DFT results

When Cr2Tl (space group I4/mmm, no. 139) is calculated with PBEsol, the computed electronic band gap is 0.00 eV. When ordered Sn0.375Si0.5Ge0.125 (space group Cm, no. 8) is calculated with PBEsol (remark: doubtful: it includes the strain energy of another functional's geometry), the mixing energy relative to Sn3Ge5 and Sn3Si5 in the Cm structure is 4.061 meV atom⁻¹. We ran r2SCAN on a (110) slab of CsCl-type MgSc (film thickness 10.1 Å) and found that its density of states within about 0.2 eV of the Fermi energy is 1.394 states/eV per atom. We ran PBEsol on a slab model of the (001) surface of NiH (film thickness ~11 Å) and found that its computed electronic band gap is 0.00 eV. When a slab model of the (001) surface of GeO2 (thickness of about 9 Å, with substitution of the outermost O by Te) is calculated with optB88-vdW, the E_vac − EF is 5.76 eV. When CsCrAsPTe7 (space group P1, no. 1) is calculated with HSEsol, the max. atomic spin moment ms is 3.311 μ_B. We ran PET-OMat-S (machine-learned potential) on ordered Sn0.5Ge0.25Si0.25 (space group R3m, no. 160) and found that its heat of formation is 0.10 eV per atom. We ran LDA on a neutral Cd-on-P antisite (next to 1 Cd and 3 Si) in CdSiP2 (space group P3m1, no. 156) (36 atoms per supercell) and found that its density of states within about 0.4 eV of the Fermi energy is 0.289 states/eV per atom. When a two-dimensional crystal of ZrMo2O8 (space group P-3m1, no. 164) (1 ML) is calculated with r²SCAN+D3(BJ) (remark: doubtful), the hole conductivity effective mass (directional harmonic mean) is 5.878 m_e. When Au2In4AgSn3 (space group Amm2, no. 38) is calculated with PBEsol, the heat of formation is -0.02 eV per atom. We ran PBEsol on neutral interstitial Ge in ordered PtGe0.5Si0.5 (space group Pmc21, no. 26) (32 atoms per supercell) and found that its density of states within about 0.4 eV of the Fermi energy is 0.282 states/eV per atom. When a slab model of the (110) surface of Li (thickness of about 11 Å, with substitution of the outermost Li by Mg) is calculated with PBEsol, the mean NN distance is 3.022 angstrom, the vertical distance between the top and bottom atoms is 9.041 angstrom and the separation between a replacement atom and the closest atom in the rest of the thin film is 3.012 angstrom.